When the neutral Cu vacancy (9-fold site) in La-Cu-Al compound La3Cu3Al in P21/m (relative to the pure elements, supercell of 28 atoms) is calculated with PBEsol, the energy of formation is 0.82 eV.
We ran PBEsol on neutral B in an interstitial position in Ti-Mo compound Ti5Mo3 in Pmm2 (32-atom host supercell, Mo-rich regime) and found that its energy of formation is -0.03 eV.